Simulation summary

Within r2SCAN meta-GGA, Ag5Al4 (C2/m, monoclinic) is found to have an elastic constant (C44) of 46.9 GPa, an elastic constant (C55) of 35.7 GPa, an elastic constant (C66) of 34.7 GPa, an elastic constant (C15) of 10.6 GPa, an elastic constant (C25) of -1.6 GPa and an elastic constant (C35) of 10.7 GPa.
YZn8 (I4/mmm, tetragonal) was studied in r2SCAN meta-GGA, where its permittivity at 633 nm (ε1) equals -24 and its permittivity at 633 nm (ε2) equals 27.
Zr4Cu3As8 (P-4m2, tetragonal) was studied in r2SCAN meta-GGA, where its volume equals 17.7 Å³/atom.
Within r2SCAN meta-GGA, MgCo4Zn8 (I4/mmm) is found to have a field gradient Vzz (Mg) of 0.99 ×10²¹ V/m², a field gradient's asymmetry (Mg) of 0.00, a quadrupole coupling size (Mg) of 4.75 MHz, a highest NQR line (Mg) of 1.43 MHz, a field gradient Vzz (Co) of 2.68 ×10²¹ V/m² and a field gradient's asymmetry (Co) of 0.01.